Within DFT (LDA), TaVS5 [Pmm2] (at 6 GPa) is found to have a distance from V to its farthest first-shell neighbor of 2.472 Å and a relative change in volume ΔV/V0 of -5.333 %.
MoVC2 [Pmma] was studied in DFT-PBE, where its distance from V to its farthest first-shell neighbor equals 2.150 Å.
VMo2Si6 [Fmmm] (biaxially strained by -1.5% in the (100) plane) was studied in DFT-PBE, where its distance from V to its farthest first-shell neighbor equals 2.615 Å and its strain perpendicular to the (100) plane equals 0.498 %.
Within DFT-PBEsol, ZnV2O6 (zinc metavanadate) [C2] (+1% uniaxial strain parallel to [001]) is found to have a distance from V to its farthest first-shell neighbor of 1.662 Å.
Within DFT-PBEsol, WTi2VO8 [C222] (+3.6% uniaxial strain along [010]) is found to have a distance from V to its farthest first-shell neighbor of 1.999 Å and an average Poisson strain of -0.807 %.
Within DFT-PBEsol, α′-NaV2O5 (under 6 GPa) is found to have a distance from V to its farthest first-shell neighbor of 1.981 Å and a relative change in volume ΔV/V0 of -14.60 %.
Within DFT-PBE, V2RuCoSi2 [Pmn21] is found to have a distance from V to its farthest first-shell neighbor of 2.876 Å.
Within DFT (LDA), HfTi2VO8 [Cmmm] (biaxially strained by -0.8% in the (010) plane) is found to have a distance from V to its farthest first-shell neighbor of 1.954 Å and a strain perpendicular to the (010) plane of 0.277 %.